First-principles data

- ordered Cd₀.₆Zn₀.₄Se₀.₈Te₀.₂ (Imm2): LDA ΔEf -0.52 eV/atom
- Al₂LaO₆Sc (P4/mmm), [100]–[001] shear strain: +0.75%: mBJ me* 1.28 m_0